First-principles data

Q: What does DFT-HSE06 give for a neutral Si vacancy (site 10 of 13) in Ge2Si13C (Cm) (32-atom cell, from the pure elements) (remark: doubtful: it includes the strain energy of another functional's geometry)?
A: The formation energy is 3.33 eV.

Q: What does DFT-PBEsol give for Y(i)⁰ in tetragonal YW4O12 (I4/mmm, no. 139) (34-atom supercell, elemental reference states) (remark: doubtful)?
A: The formation energy is -3.46 eV.

Q: What does r²SCAN+SOC give for a neutral Pd-on-Cu antisite in Y4Pd3Cu (Pmm2) (32-atom cell, from the pure elements)?
A: The formation energy is -1.36 eV.

Q: What does DFT-HSE06 give for a neutral Mg-on-Pb antisite (site 2 of 2) in MgPb2SnTe4 (P2/m) (32-atom cell, from the pure elements) (remark: doubtful: it includes the strain energy of another functional's geometry)?
A: The formation energy is -0.64 eV.

Task: estimate the DFT-HSE06 result for Ga(Pd)⁰ in rhombohedral PdNi3Ga3Al (R3, no. 146) (32-atom supercell, elemental reference states) (remark: doubtful: it includes the strain energy of another functional's geometry).
Answer: formation energy 1.47 eV

Task: estimate the r²SCAN+SOC result for V(Ba)⁰ in tetragonal Ba2Au3InGa4 (P-4m2, no. 115) (30-atom supercell, elemental reference states) (remark: doubtful: it includes the strain energy of another functional's geometry).
Answer: formation energy 3.56 eV

Task: estimate the DFT-HSE06 result for V(Cu)⁰ (site 1 of 2) in tetragonal Cu3AlTe4 (I-42m, no. 121) (32-atom supercell, elemental reference states) (remark: doubtful: it includes the strain energy of another functional's geometry).
Answer: formation energy 1.36 eV

Q: What does N12 give for a neutral Ag vacancy in AgVF6 (R-3) (32-atom cell, from the pure elements) (remark: doubtful: it includes the strain energy of another functional's geometry)?
A: The formation energy is 2.04 eV.

Q: What does SevenNet-0 (machine-learned potential) give for V(O)⁰ (3-fold site) in monoclinic NaBiHf2O6 (C2/m, no. 12) (30-atom supercell, elemental reference states)?
A: The formation energy is 4.77 eV.

Q: What does MACE-MPA-0 (machine-learned potential) give for V(Bi)⁰ (next to 6 Cu) in trigonal AuCu5Sn4Bi2 (P3m1, no. 156) (36-atom supercell, elemental reference states)?
A: The formation energy is 1.29 eV.

Q: What does SevenNet-l3i5+D3(BJ) (machine-learned potential) give for V(O)⁰ (next to 3 Si and 1 Zn) in monoclinic Zn2Si3O8 (C2/m, no. 12) (39-atom supercell, elemental reference states)?
A: The formation energy is 5.96 eV.

Q: What does MACE-MPA-0 (machine-learned potential) give for V(In)⁰ (next to 1 Al, 4 In and 7 Mg) in orthorhombic Mg5In6Al (Immm, no. 71) (36-atom supercell, elemental reference states)?
A: The formation energy is 0.62 eV.

Task: estimate the DFT (LDA) result for V(P)⁰ (site 1 of 4) in monoclinic ordered In0.25Ga0.75P0.75As0.25 (Cm, no. 8) (32-atom supercell, elemental reference states) (remark: doubtful: it includes the strain energy of another functional's geometry).
Answer: formation energy 3.71 eV

Task: estimate the DFT-PBEsol result for V(Ge)⁰ (site 1 of 5) in monoclinic Zr4AlGe7 (C2, no. 5) (48-atom supercell, elemental reference states) (remark: doubtful: it relaxed to a cell whose proportions differ from the given one's by over 8%).
Answer: formation energy 2.50 eV

Task: estimate the DFT-PBEsol result for Pd(Ge)⁰ (next to 3 Nb and 6 Pd) in hexagonal NbPdGe (P-62m, no. 189) (27-atom supercell, elemental reference states).
Answer: formation energy 1.15 eV

Task: estimate the DFT-HSE06 result for H(i)⁰ in rhombohedral CuInSn (R-3m, no. 166) (24-atom supercell, elemental reference states) (remark: doubtful: it includes the strain energy of another functional's geometry).
Answer: formation energy 0.97 eV

Task: estimate the PET-OMat-S (machine-learned potential) result for N(C)⁰ in monoclinic Ta4CN (C2/m, no. 12) (36-atom supercell, elemental reference states).
Answer: formation energy -0.54 eV

Q: What does optPBE-vdW give for In(Sb)⁰ (site 1 of 2) in triclinic ordered InP0.5Sb0.5 (P1, no. 1) (32-atom supercell, elemental reference states) (remark: doubtful: it includes the strain energy of another functional's geometry)?
A: The formation energy is 1.30 eV.

Task: estimate the r²SCAN+rVV10 result for V(Fe)⁰ (site 3 of 3) in tetragonal Fe7Ga (I4/mmm, no. 139) (gallium-rich, 32 atoms/cell) (remark: doubtful: it includes the strain energy of another functional's geometry).
Answer: formation energy 1.84 eV

Q: What does DFT-r2SCAN give for F(i)⁰ in cubic Tl2VF6 (Fm-3m, no. 225) (36-atom supercell, elemental reference states) (remark: doubtful: the reference from which the result counts may be unsound)?
A: The formation energy is -0.24 eV.

Task: estimate the BEEF-vdW result for B(i)⁰ in tetragonal Sc2Pd2Ag (P4/mbm, no. 127) (30-atom supercell, elemental reference states) (remark: doubtful: it includes the strain energy of another functional's geometry).
Answer: formation energy 1.12 eV

Task: estimate the PET-MAD-S 1.6+D3(BJ) (machine-learned potential) result for V(Ti)⁰ in monoclinic BaSrTiSe4 (P2_1/m, no. 11) (28-atom supercell, elemental reference states).
Answer: formation energy 5.95 eV

Task: estimate the r²SCAN+SOC result for a neutral Si interstitial in Y3Ag2Si4 (C2/m) (27-atom cell, from the pure elements) (remark: doubtful: it includes the strain energy of another functional's geometry).
Answer: formation energy 1.68 eV

Q: What does PET-OMat-S (machine-learned potential) give for a neutral N vacancy (site 2 of 6) in Ga3Al4BN8 (Cm) (48-atom cell, from the pure elements)?
A: The formation energy is 2.77 eV.

Task: estimate the AM05 result for Al(i)⁰ in trigonal Sr3NiAl3Ge2 (P31m, no. 157) (27-atom supercell, elemental reference states) (remark: doubtful: it includes the strain energy of another functional's geometry).
Answer: formation energy 0.49 eV

Q: What does DFT-HSE06 give for V(Au)⁰ in tetragonal AuAg2In (I4/mmm, no. 139) (36-atom supercell, elemental reference states) (remark: doubtful: it includes the strain energy of another functional's geometry)?
A: The formation energy is 0.77 eV.

Task: estimate the DFT-HSE06 result for V(Si)⁰ (site 6 of 8) in monoclinic Pt5Ni3Si8 (Pm, no. 6) (32-atom supercell, elemental reference states) (remark: doubtful: it includes the strain energy of another functional's geometry).
Answer: formation energy 1.08 eV

Task: estimate the rVV10 result for V(Se)⁰ (site 2 of 4) in hexagonal ordered Ga0.75Al0.25Se (P6_3mc, no. 186) (48-atom supercell, elemental reference states).
Answer: formation energy 3.33 eV

Task: estimate the mBEEF result for Sc(In)⁰ (12-fold site) in tetragonal ScAuIn5 (P4/mmm, no. 123) (28-atom supercell, elemental reference states) (remark: doubtful: it includes the strain energy of another functional's geometry).
Answer: formation energy -1.19 eV

Q: What does TM give for V(Se)⁰ (site 1 of 3) in rhombohedral SrY4Se5 (R-3m, no. 166) (30-atom supercell, elemental reference states) (remark: doubtful: it includes the strain energy of another functional's geometry)?
A: The formation energy is 4.02 eV.

Task: estimate the rev-vdW-DF2 result for a neutral Se vacancy in K2Li2SeTe (P4mm) (48-atom cell, from the pure elements) (remark: doubtful: it includes the strain energy of another functional's geometry).
Answer: formation energy 4.48 eV

Task: estimate the DFT-PBEsol result for a neutral In-on-Si antisite (site 2 of 3) in La2Pd3InSi4 (P-4m2) (30-atom cell, from the pure elements).
Answer: formation energy 0.96 eV